Simulation summary

crystal & space group & system & functional & remark & result \\
\hline
a-In–Ga–Zn–O with cation ratio In:Ga:Zn = 1:4:1 & - & Ga atom (bonded to 4 O; 3.29 Å from the defect) at interstitial H (charge -1; as H on metal; nearest metals Ga at 1.8 Å, In at 1.9 Å, Ga at 2.2 Å, Ga at 3.2 Å and Ga at 3.3 Å) & HSE06 on r2SCAN geometries & such values missed their lab check; a learned potential made the glass; usually not the lowest form at this charge; includes a lasting rearrangement of the glass & gallium-71 quadrupolar coupling C_Q -14.2 MHz \\
amorphous indium zinc oxide with an atomic In:Zn ratio of 2:1 & - & O atom (of a hydroxyl; neighbours In at 2.07 Å (which has 5 O), In at 2.15 Å (6 O); H at 0.989 Å; 0.99 Å from the defect) at interstitial H (charge +1; as a hydroxyl; nearest metals Zn at 2.4 Å, In at 2.6 Å, In at 2.7 Å, In at 2.7 Å and Zn at 3.0 Å), spectrum broadened by 1 eV, photon energies calibrated using the experimental ZnO peak & LAK with a full core hole on r2SCAN geometries & not checked against measurements; a learned potential made the glass; includes a lasting rearrangement of the glass & absorption cross-section at the only O K-edge peak 1.30 Mb \\
zinc blende Si$_{0.5}$Ge$_{0.5}$ & - & niobium replacing silicon ($\mathrm{Nb_{Si}}$), an ordered alloy, charge 0, spin 1/2, about D2d symmetry, nucleus: Si with 4 Ge at 2.39 to 2.40 Å, 7.85 Å from the atom with the most spin, mean of 8 alike & PBEsol on HSE06 geometries & - & local spin population from Voronoi analysis 0.001 electrons \\
gallium- and yttrium-codoped wurtzite AlN, with 8.33% and 8.33% of cation sites occupied, respectively & - & stress-free, single Al$_{40}$Ga$_4$Y$_4$N$_{48}$ special quasirandom structure, collective polarization reversal through the hexagonal-BN-like intermediate & HSE06 on r2SCAN+rVV10 geometries & - & calculated E$_{gap}$ (at the transition state) 3.93 eV \\
Ge(111):H (1 H per top Ge) & - & etch step (*Ge)GeHCl2 + HCl(g) → *GeH + GeHCl3(g) (HCl breaking the last Ge-Ge back bond), computational cell spanning 1.25 nm² in the surface plane & HSE06-D3(BJ)//r2SCAN+rVV10 with a ωB97M-V cluster correction & not checked against measurements & ΔE$_{ads}$ prior to reaction (< 0 when bound) -0.25 eV; overall reaction energy (isolated reactants to isolated products) 0.25 eV; energy change on forming the adsorbed products from the separated reactants -0.13 eV; energy required to desorb the volatile reaction product 0.38 eV \\
wurtzite GaN & - & beryllium–fluorine complex ($\mathrm{Be_{Ga}}$–$\mathrm{F_{i}}$), charge -1, Cs symmetry, local vibrational mode: the 4th highest of 7, in a phonon gap & r²SCAN & - & fraction of the mode's kinetic energy localized on the defect's Be atom 0.32; fraction of the mode's kinetic energy on one N atom 1.81 Å from the defect Be atom 0.18; fraction of the mode's kinetic energy on one N atom 2.07 Å from the defect F atom 0.09; fraction of the mode's kinetic energy localized on the defect's F atom 0.08; fraction of the mode's kinetic energy on one N atom 1.80 Å from the defect Be atom 0.07; fraction of the mode's kinetic energy on one N atom 1.79 Å from the defect Be atom 0.04 \\
otherwise H-covered AlN(0001)-2×2 with N adatoms & - & reaction SiH3* + H* → SiH4(g) (recombinative desorption) at an adatom and the nearest rest atom (N-SiH3 and Al-H), 1.00 nm² cell & RPBE//r2SCAN+rVV10 & not checked against measurements & overall reaction energy, products separated 2.78 eV; energy of reaction to the adsorbed products (desorption not included) 2.74 eV; energy cost of desorbing the gaseous product from the surface 0.04 eV \\
monoclinic ZrO$_2$ & P2$_1$/c, #14 & silver replacing zirconium ($\mathrm{Ag_{Zr}}$), charge +2, spin 1/2, about C1 symmetry, nucleus: O with 3 Zr at 2.07 to 2.13 Å, 2.67 Å from the atom with the most spin & HSE06 & a lower, rearranged state exists & isotropic ¹⁷O hyperfine constant A$_{iso}$ -8.82 MHz; anisotropic part b of the ¹⁷O hyperfine interaction (A∥ = a$_{iso}$ + 2b) -11.1 MHz; local spin population from Voronoi analysis 0.064 electrons; spin-up minus spin-down s occupation in the atom's PAW sphere 0.002 electrons; p-orbital spin population in the atom's PAW sphere 0.057 electrons \\
pseudomorphic Al$_{0.25}$Ga$_{0.75}$N/GaN(0001) & - & N atom (bonded to 4 Ga at 1.92 to 1.97 Å; 3.2 Å from the defect's centre; 4.2 Å into the GaN from the interface at the Ga face (0001) of GaN) at an N vacancy (charge -1; 4.2 Å into the GaN from the interface at the Ga face (0001) of GaN) in a stack & HSE06 ΔSCF & atoms' shifts narrowly missed their lab check; one small model of the interface; the alloy is an ordered stand-in & N 1s core-level shift relative to the same atom in the defect-free structure -0.62 eV \\
lead substituted into the Σ9 (221)[1-10] symmetric tilt grain boundary of fcc aluminum & - & GB area per Pb atom 0.48 nm², pulled perpendicular to the GB at 0 K with Poisson contraction suppressed, GBs spaced 14 Å apart in a 80-site bicrystal of minimum transverse size 5.6 Å & r²SCAN & not checked against measurements; the boundary with Pb gave way in part first, so it may depend much on the loading steps & change in ideal tensile strength relative to the clean grain boundary -41.5 % \\
reaction NiCp(NO)* + H* → Ni(NO)* + CpH* on Al-terminated Ni2Al3(10-11) & - & - & rev-vdW-DF2 & this method missed its lab check; probably too high; only an estimate, as no saddle converged & activation energy relative to the separately adsorbed reactants 2.19 eV \\
cleavage of the Ge–O bond by H$_2$O$_2$ (O–O bond retained) in water for the Ge(OH)-OGeOH cluster model of GeO & - & extra explicit waters: 3, etchant: 1 M, mechanism: associative & ωB97M-V/SMD//B3LYP-D4 & this method missed its lab check & gas-phase electronic energy component of the Gibbs free energy of activation at 25 °C 79.9 kJ/mol; continuum solvation term of the activation Gibbs energy ΔG‡ at 25 °C -27.3 kJ/mol; zero-point energy contribution to the Gibbs free energy of activation at 25 °C -18.0 kJ/mol; thermal enthalpy term in the activation free energy at 25 °C -2.9 kJ/mol; activation entropy term −TΔS‡ at 25 °C 5.0 kJ/mol \\